Simulation summary

Compound; Symmetry; System; Functional; Wavenumber of the lowest-lying optical phonon at the Brillouin zone centre (negative if imaginary) [1/cm]
hexagonal Al₃Cu₂Y; P6/mmm; +4.5% [0001]/[112̄0] shear strain; MACE-MPA-0 (machine-learned potential); 115.4
rhombohedral Hg₅Se₂Te₃; R3m; -; GAM; 14.96